Computed values

compound  symmetry  case  method  phonon frequency below which 50% of the heat is carried for a grain size of 100 nm [cm-1]  phonon frequency below which 90% of the heat is carried for a grain size of 100 nm [cm-1]
CrAlPdO6  P4_2nm  for T = 600 K  DFT (r2SCAN)  128  303
SmRbTe2  R-3m  for T = 300 K  r2SCAN+rVV10  51  99